First-principles data

With B2GP-PLYP-D3(BJ)//ωB97X-D3(BJ), we obtain for gaseous RuHCl (name: chlorohydridoruthenium) (remark: not checked against measurements) a vertical electron detachment energy of the anion of 2.35 eV.
With ωB97M-V//ωB97X-D3(BJ), we obtain for gaseous Hacnac (name: 4-methylamino-3-penten-2-one) (remark: not checked against measurements; more diffuse functions might bind the anion more; the ion is at best metastable) a vertical electron detachment energy of the anion of 0.06 eV.